Simulation summary

With HSE06 hybrid DFT, we obtain for a neutral Si vacancy (site 2 of 2) in Ti10Ge3Si3 (space group Amm2) (32-atom cell, μ_i = μ_i(pure element)) (remark: doubtful: it includes the strain energy of another functional's geometry) a defect formation energy of 4.5 eV.
Calculations on a neutral Pd antisite on the Zn site (14-fold site) in Pd4Zn2GaSn (space group P4/mmm) (32-atom cell, μ_i = μ_i(pure element)) with HSE06 hybrid DFT (remark: doubtful: it includes the strain energy of another functional's geometry) yield a defect formation energy of -0.5 eV.
With HSE06 hybrid DFT, we obtain for a neutral O vacancy (site 3 of 6) in Cd3InAlO6 (space group R3m) (33-atom cell, μ_i = μ_i(pure element)) (remark: doubtful: it includes the strain energy of another functional's geometry) a defect formation energy of 2.5 eV.
With HSE06 hybrid DFT, we obtain for a neutral vanadium vacancy in Ta2VRu5 (space group Pbam) (32-atom cell, μ_i = μ_i(pure element)) (remark: doubtful: it includes the strain energy of another functional's geometry) a defect formation energy of 4.5 eV.
With PET-OMat-S (machine-learned potential), we obtain for a neutral N vacancy (site 2 of 4) in Zr8N7 (space group C2/m) (supercell size: 30 atoms, chemical potential limit: Zr-rich) a defect formation energy of -0.4 eV.
With DFT-LDA, we obtain for a neutral Mo antisite on the Ti site (site 1 of 2) in Ti2WMoS8 (space group Pmm2) (24-atom cell, μ_i = μ_i(pure element)) (remark: doubtful: it includes the strain energy of another functional's geometry) a defect formation energy of 0.6 eV.
Calculations on a neutral Hf vacancy (site 4 of 4) in Hf4NbCN4 (space group R3m) (30-atom cell, μ_i = μ_i(pure element)) with DFT-LDA (remark: doubtful: it includes the strain energy of another functional's geometry) yield a defect formation energy of 3.2 eV.
Calculations on a neutral Ti vacancy (site 2 of 2) in HfTi2O6 (space group Cm) (36-atom cell, μ_i = μ_i(pure element)) with r2SCAN+rVV10 yield a defect formation energy of 16.3 eV.
With GGA-PBEsol, we obtain for a neutral Cu vacancy (site 2 of 3) in AuCu6Sn5 (space group P-6m2) (36-atom cell, μ_i = μ_i(pure element)) a defect formation energy of 0.5 eV.
Calculations on a neutral Se vacancy (site 1 of 2) in PtSeTe (space group C2/m) (36-atom cell, μ_i = μ_i(pure element)) with r2SCAN+D3(BJ) yield a defect formation energy of 1.8 eV.
With DFT-LDA, we obtain for a neutral Cu-on-Co antisite (site 2 of 2) in Co2NiCu5 (space group Pmm2) (32-atom cell, from the pure elements) (remark: doubtful: it includes the strain energy of another functional's geometry) a defect formation energy of -0.1 eV.
With SevenNet-l3i5+D3(BJ) (machine-learned potential), we obtain for a neutral Ba vacancy in BaZnOS (space group Pca21) (32-atom cell, from the pure elements) a defect formation energy of 6.1 eV.
With HSE06 hybrid DFT, we obtain for a neutral Sn antisite on the Te site (site 1 of 3) in Sn4GeTe5 (space group C2/m) (30-atom cell, μ_i = μ_i(pure element)) (remark: doubtful: it includes the strain energy of another functional's geometry) a defect formation energy of 1.5 eV.
Calculations on a neutral Ni vacancy in Ti2RhNiSb2 (space group R3m) (24-atom cell, μ_i = μ_i(pure element)) with r2SCAN meta-GGA yield a defect formation energy of 0.8 eV.
Calculations on a neutral Ga vacancy in Ti5GaSb2 (space group I4/mcm) (32-atom cell, μ_i = μ_i(pure element)) with DFT-LDA (remark: doubtful: it includes the strain energy of another functional's geometry) yield a defect formation energy of 3.8 eV.
With MS-PBEl, we obtain for a neutral Nb vacancy in Hf5NbN6 (space group P-6m2) (48-atom cell, μ_i = μ_i(pure element)) (remark: doubtful: it includes the strain energy of another functional's geometry) a defect formation energy of 2.8 eV.
With optB88-vdW, we obtain for a neutral S antisite on the Se site in Mo3S5Se (space group P3m1) (36-atom cell, μ_i = μ_i(pure element)) (remark: doubtful: it includes the strain energy of another functional's geometry) a defect formation energy of -0.9 eV.
With SCAN+rVV10, we obtain for a neutral Al vacancy in Pt2Pd5Al (space group Pbam) (32-atom cell, μ_i = μ_i(pure element)) (remark: doubtful: it includes the strain energy of another functional's geometry) a defect formation energy of 4.4 eV.
Calculations on a neutral In-on-Pt antisite (site 5 of 5) in FePt12In3 (space group P4/mmm) (32-atom cell, from the pure elements) with r2SCAN meta-GGA yield a defect formation energy of -0.6 eV.
With HSE06 hybrid DFT, we obtain for a neutral Se vacancy (site 4 of 4) in Mg2Pb5Se7 (space group P-1) (28-atom cell, μ_i = μ_i(pure element)) (remark: doubtful: it includes the strain energy of another functional's geometry) a defect formation energy of 2.7 eV.
With r2SCAN meta-GGA, we obtain for a neutral Ga-on-As antisite (site 4 of 4) in Ga3B5N4As4 (space group Cm) (32-atom cell, from the pure elements) a defect formation energy of -0.3 eV.
With PET-OMat-S (machine-learned potential), we obtain for a neutral Al antisite on the Ga site in Co3GaAl3 (space group R-3m) (28-atom cell, μ_i = μ_i(pure element)) a defect formation energy of -0.4 eV.
With r2SCAN-L, we obtain for a neutral Pd self-interstitial in PtPdTeSe3 (space group Pc) (24-atom cell, μ_i = μ_i(pure element)) (remark: doubtful: it includes the strain energy of another functional's geometry) a defect formation energy of 1.1 eV.
Calculations on a neutral S vacancy (next to 4 Cd) in PbCd5S3Se3 (space group Cm) (36-atom cell, μ_i = μ_i(pure element)) with HSE06 hybrid DFT yield a defect formation energy of 2.9 eV.